First-principles data

Within r2SCAN, the Σ83 (119)[1-10] symmetric tilt grain boundary in rock-salt TaC (remark: not checked against measurements) is found to have a work of separation to the crystal's plain, relaxed faces of 2.22 J/m² and a work of cleaving the perfect crystal on the boundary's planes of 4.26 J/m². the Σ31 (651)[-111] symmetric tilt grain boundary in bcc Nb was studied in r2SCAN (remark: not checked against measurements; may depend on the cell's size), where its work of separation to the crystal's plain, relaxed faces equals 3.87 J/m². the (-112) twin boundary in β-Ga2O3 was studied in r2SCAN (remark: not checked against measurements), where its work of separation to the crystal's plain, relaxed faces equals 3.38 J/m² and its work of cleaving the perfect crystal on the boundary's planes equals 4.04 J/m². Within r2SCAN, the Σ29 symmetric tilt GB with boundary plane (423) and rotation axis [11-2] in face-centred cubic Al (remark: not checked against measurements) is found to have a work of separation to the crystal's plain, relaxed faces of 1.47 J/m² and a work of cleaving the perfect crystal on the boundary's planes of 2.13 J/m². the Σ83 (992)[1-10] symmetric tilt grain boundary in bcc W was studied in r2SCAN (remark: not checked against measurements), where its work of separation to the crystal's plain, relaxed faces equals 5.03 J/m² and its work of cleaving the perfect crystal on the boundary's planes equals 7.48 J/m². Within r2SCAN, the (31-42) twin boundary in WC-type TaN (remark: not checked against measurements; a lower structure may exist) is found to have a work of separation to the crystal's plain, relaxed faces of 3.52 J/m². the (11-23)[1-100] symmetric tilt grain boundary in hcp Hf was studied in r2SCAN (remark: not checked against measurements; the boundary is a wide layer), where its work of separation to the crystal's plain, relaxed faces equals 3.45 J/m². Within r2SCAN, the Σ35 (513)[11-2] symmetric tilt grain boundary in diamond-cubic Ge (remark: not checked against measurements) is found to have a work of separation to the crystal's plain, relaxed faces of 2.05 J/m² and a work of cleaving the perfect crystal on the boundary's planes of 2.44 J/m². Within r2SCAN, the Σ17(530)[001] STGB in diamond-cubic Si (remark: not checked against measurements) is found to have a work of separation to the crystal's plain, relaxed faces of 2.62 J/m² and a work of cleaving the perfect crystal on the boundary's planes of 3.26 J/m². Within r2SCAN, the Σ25 (534)[11-2] symmetric tilt grain boundary in rock-salt TiN (remark: not checked against measurements) is found to have a work of separation to the crystal's plain, relaxed faces of 3.90 J/m² and a work of cleaving the perfect crystal on the boundary's planes of 6.39 J/m². Within r2SCAN, CSL Σ3 asymmetric tilt grain boundary (771)/(113), common axis [1-10], in fcc gold (remark: not checked against measurements) is found to have a work of separation to the crystal's plain, relaxed faces of 1.96 J/m² and a work of cleaving the perfect crystal on the boundary's planes of 2.14 J/m². the Σ17(223) symmetric tilt grain boundary with rotation axis [1-10] in bcc tantalum was studied in r2SCAN (remark: not checked against measurements; may depend on the cell's size), where its work of separation to the crystal's plain, relaxed faces equals 4.74 J/m². the (31-43) twin boundary in hcp Zr was studied in r2SCAN (remark: not checked against measurements; r2SCAN puts another bulk phase lower; may depend on the cell's size; the boundary is a wide layer), where its work of separation to the crystal's plain, relaxed faces equals 3.01 J/m². Within r2SCAN, the Σ59 (7-13)[11-2] symmetric tilt grain boundary in diamond-cubic C (remark: not checked against measurements) is found to have a work of separation to the crystal's plain, relaxed faces of 5.77 J/m² and a work of cleaving the perfect crystal on the boundary's planes of 10.30 J/m². the Σ79 (10 7 3)[-111] symmetric tilt grain boundary in fcc Cu was studied in r2SCAN (remark: not checked against measurements), where its work of separation to the crystal's plain, relaxed faces equals 2.78 J/m² and its work of cleaving the perfect crystal on the boundary's planes equals 3.76 J/m². Within r2SCAN, the Σ19 (532)[-111] symmetric tilt grain boundary in fcc Ag (remark: not checked against measurements) is found to have a work of separation to the crystal's plain, relaxed faces of 1.61 J/m² and a work of cleaving the perfect crystal on the boundary's planes of 2.15 J/m².